DFT results

Formula; Space group; Method; Result
CsBi(SO4)2; P321; r2SCAN+rVV10; formation energy -1.69 eV per atom
Rb2In4O7; P-31m; HSE06; calculated band gap 3.03 eV
CsTlSn2Se6; P1; r2SCAN+rVV10; formation energy -0.61 eV per atom
Sr2GeTcO6; Fm-3m; r2SCAN; volume 11.8 Å³ per atom
AgPdF6; P-1; PBE; calculated least direct gap 0.33 eV
KLi2TlCl4; I422; r2SCAN+rVV10; volume 23.0 Å³ per atom
CuNi2O3; I4/mmm; r2SCAN; volume 9.1 Å³ per atom
LaRe4B4; P42/n; PBE; magnetic moment 0.00 μB per atom